Simulation summary

Sc$_2$Ge (P4/nmm) by r2SCAN -> volume 21 Å³ per atom
CsTe3I (P4/nmm) by r2SCAN -> volume 47 Å³ per atom